Simulation summary

At the DFT (LDA) level, CoCuAl5 (Cm) (+1% biaxial strain in the (010) plane, other dimensions held) shows a near-Fermi-level density of states (DOS, window half-width ≈ 0.2 eV) of 0.453 states/eV per atom.
According to LAK, WIr (No. 221) (on the lattice of WAg) has a near-Fermi-level density of states (DOS, window half-width ≈ 0.2 eV) of 1.693 states/eV per atom and a mean magnitude of the group velocity on the Fermi surface of 4.496 10⁵ m/s.
According to GFN1-xTB (tight binding), ordered Ge₀.₁₂₅Si₀.₈₇₅ (No. 146) (-1.5% biaxial strain in the (0001) plane) has a near-Fermi-level density of states (DOS, window half-width ≈ 0.2 eV) of 0.141 states/eV per atom, an energy difference ΔE with respect to the unstrained lattice of 4.154 meV atom⁻¹ and an avg. in-plane stress (+ = tension) of -2.138 GPa.
According to DFT (PBEsol), LiRuIn₂ (No. 225) has a near-Fermi-level density of states (DOS, window half-width ≈ 0.2 eV) of 0.508 states/eV per atom and a mean magnitude of the group velocity on the Fermi surface of 6.327 10⁵ m/s.
According to DFT (r2SCAN), SnHgSeTe (No. 6) (remark: doubtful) has a near-Fermi-level density of states (DOS, window half-width ≈ 0.2 eV) of 0.349 states/eV per atom and a mean magnitude of the group velocity on the Fermi surface of 6.236 10⁵ m/s.
According to DFT (PBE), CuZr (No. 8) (+2.4% biaxial strain in the (100) plane) has a near-Fermi-level density of states (DOS, window half-width ≈ 0.2 eV) of 0.978 states/eV per atom.
At the DFT (PBE) level, VHI (No. 194) (at 2 GPa) shows a near-Fermi-level density of states (DOS, window half-width ≈ 0.2 eV) of 1.181 states/eV per atom, a spin polarisation in the vicinity of the Fermi level of 100 % and a maximum site-projected spin moment of 2.447 μ_B.
At the DFT (PBEsol) level, Fe₂NF₂Cl (No. 47) (on the lattice of Ti2NF2Cl) shows a near-Fermi-level density of states (DOS, window half-width ≈ 0.2 eV) of 0.773 states/eV per atom, a spin polarisation in the vicinity of the Fermi level of -22.54 % and a maximum site-projected spin moment of 2.860 μ_B.
According to DFT (PBE), V₃MoO₆ (No. 146) (+2.4% uniaxial strain along [0001], other dimensions held) (remark: doubtful) has a near-Fermi-level density of states (DOS, window half-width ≈ 0.2 eV) of 0.373 states/eV per atom, a spin polarisation in the vicinity of the Fermi level of 65.64 %, a maximum site-projected spin moment of 1.320 μ_B, an energy difference ΔE with respect to the unstrained lattice of 6.194 meV atom⁻¹ and a σ (uniaxial, tension positive) of 8.692 GPa.
At the DFT (LDA) level, ZrMoS₄ (No. 187) (remark: doubtful) shows a near-Fermi-level density of states (DOS, window half-width ≈ 0.2 eV) of 0.195 states/eV per atom.
According to DFT (LDA), SiC (No. 156) has a near-Fermi-level density of states (DOS, window half-width ≈ 0.2 eV) of 0.263 states/eV per atom.
According to DFT (PBEsol), epsilon-Cu₃Sn (No. 59) has a near-Fermi-level density of states (DOS, window half-width ≈ 0.2 eV) of 0.269 states/eV per atom.